Simulation summary

Mo2SeTe3 in P-6m2, no. 187, -3% biaxial strain in the (0001) plane by HSE06@PBE => calculated band gap 0.62 eV
fluorite-type Al2Cu in Fm-3m, no. 225, -2% biaxial strain in the (001) plane by DFT-LDA => density of states within about 0.2 eV of the Fermi level 0.275 states/eV per atom, mean Fermi velocity 11.22 10⁵ m/s, energy relative to the unstrained cell 6.877 meV/atom, mean in-plane stress, positive in tension -3.929 GPa